DFT-r2SCAN predicts that indium- and yttrium-codoped wurtzite AlN, with 8.33% and 8.33% of cation sites occupied, respectively (σ = 0, Al₄₀In₄Y₄N₄₈ SQS (one configuration), lowest path found for P reversal of 48 f.u., no constraint on the path) (remark: not checked against measurements) has an energy barrier for polarization reversal of 79.7 meV per formula unit.